Computed values

Within HSE, YGaH6 [R-3m] (-1% biaxial strain in the (0001) plane) is found to have a N(E) within ~0.2 eV of EF of 0.051 states/eV per atom, a total energy per atom referenced to zero strain of 0.954 meV atom⁻¹ and a mean in-plane stress σ∥ (positive = tensile) of -1.813 GPa. YScNi2Al4 [Amm2] was studied in r2SCAN-L, where its N(E) within ~0.2 eV of EF equals 0.459 states/eV per atom. HfCo2Si2 [I4/mmm] (+1.5% biaxial strain in the (100) plane, other dimensions held) was studied in optB88-vdW, where its N(E) within ~0.2 eV of EF equals 0.554 states/eV per atom, its total energy per atom referenced to zero strain equals 7.933 meV atom⁻¹ and its mean in-plane stress σ∥ (positive = tensile) equals 6.149 GPa. Within AM05, AlRu3Ta4 [P4/mmm] is found to have a N(E) within ~0.2 eV of EF of 0.948 states/eV per atom. CrCoNi2 [P4/mmm] (on the lattice of CrCoPt2) was studied in MS-PBEl, where its N(E) within ~0.2 eV of EF equals 1.260 states/eV per atom, its mean carrier speed at the Fermi energy equals 2.358 10⁵ m/s, its spin polarization around the Fermi energy equals 17.37 % and its largest local magnetic moment (spin contribution) equals 3.158 μB. InAg2Ca [Fm-3m] (at 6 GPa) was studied in GGA-PBEsol, where its N(E) within ~0.2 eV of EF equals 0.416 states/eV per atom and its mean carrier speed at the Fermi energy equals 7.975 10⁵ m/s. SrPdSn3 [I4mm] was studied in HSE, where its N(E) within ~0.2 eV of EF equals 0.268 states/eV per atom. Within optB86b-vdW, W2TiCN2 [P3m1] is found to have a N(E) within ~0.2 eV of EF of 0.382 states/eV per atom. Within HSE, In2Pd2Sc [P-3m1] is found to have a N(E) within ~0.2 eV of EF of 0.287 states/eV per atom, a shear modulus (VRH average) of 40.88 GPa, an E_Hill of 108.5 GPa, a c11 of 151.3 GPa, a c12 of 69.05 GPa and a c13 of 73.03 GPa. Al5Cu3 [Cmm2] was studied in HSE (remark: doubtful), where its N(E) within ~0.2 eV of EF equals 0.269 states/eV per atom. Within r²SCAN, Au2Hf [I4/mmm] is found to have a N(E) within ~0.2 eV of EF of 0.488 states/eV per atom, a mean carrier speed at the Fermi energy of 3.248 10⁵ m/s, a Drude plasma energy ħω_p averaged over directions of 3.175 eV, an intraband plasma energy for polarisation parallel to the basal plane of 3.332 eV, an intraband plasma frequency ωp (E ∥ c) of 2.836 eV and a ρ0λ averaged over transport directions of 20.43 10⁻¹⁶ Ω m². ordered Sn0.25Ge0.125Si0.625 [P3m1] (+0.8% biaxial strain in the (0001) plane) was studied in WC (remark: doubtful: the average over energy may be far from the value at the Fermi level itself, and can even change the other way), where its N(E) within ~0.2 eV of EF equals 0.095 states/eV per atom. Within GGA-PBEsol, AlTa3C [Cmcm] (on the lattice of Ta3GaC) is found to have a N(E) within ~0.2 eV of EF of 0.386 states/eV per atom. Si4C3Ge [Pmm2] (+1% biaxial strain in the (001) plane) was studied in GGA-PBEsol, where its N(E) within ~0.2 eV of EF equals 0.099 states/eV per atom and its mean in-plane stress σ∥ (positive = tensile) equals 2.962 GPa. AlIn5 [C2/m] was studied in HSE (remark: doubtful: it relaxed to a cell whose proportions differ from the given one's by over 8%), where its N(E) within ~0.2 eV of EF equals 0.378 states/eV per atom. ScY2Ag [P4/mmm] was studied in MS-B86bl, where its N(E) within ~0.2 eV of EF equals 1.585 states/eV per atom and its mean carrier speed at the Fermi energy equals 2.266 10⁵ m/s. Within MS0, Ca3PN3 [P4/mmm] is found to have a N(E) within ~0.2 eV of EF of 0.365 states/eV per atom. aluminum monotelluride [Fm-3m] was studied in rVV10, where its N(E) within ~0.2 eV of EF equals 0.477 states/eV per atom and its mean carrier speed at the Fermi energy equals 9.246 10⁵ m/s. IrCuAl6 [P4/mmm] was studied in GGA-PBEsol, where its N(E) within ~0.2 eV of EF equals 0.374 states/eV per atom. Within LDA, Ni2TiB2 [I4/mmm] is found to have a N(E) within ~0.2 eV of EF of 0.577 states/eV per atom. In2Sc6O [Fm-3m] was studied in rSCAN, where its N(E) within ~0.2 eV of EF equals 1.096 states/eV per atom. CuPt6Mg [Fm-3m] was studied in LDA (remark: doubtful), where its N(E) within ~0.2 eV of EF equals 0.786 states/eV per atom. Within TASK, NiRu2Y3 [P4/mmm] (+1% biaxial strain in the (110) plane) is found to have a N(E) within ~0.2 eV of EF of 0.397 states/eV per atom. PdV2 [Fmmm] was studied in HSE, where its N(E) within ~0.2 eV of EF equals 0.694 states/eV per atom and its mean carrier speed at the Fermi energy equals 4.562 10⁵ m/s.